## gas-phase ligand exchange PtH2(MeCp)(CH3) + SiH4 → PtH3(MeCp) + SiH3CH3
ωB97X-D3(BJ) results
length of the newly formed Pt–H bond in the first product: 1.55 Å
Mayer bond index for the Pt-H bond formed in the first product: 0.88
charge on Pt in the first product from Hirshfeld population analysis: 0.25 e
Si–C internuclear separation for the new bond in the second-listed product: 1.87 Å
Si-C Mayer BO (bond formed, product 2): 1.10
Hirshfeld charge at the Si center of the second product: 0.31 e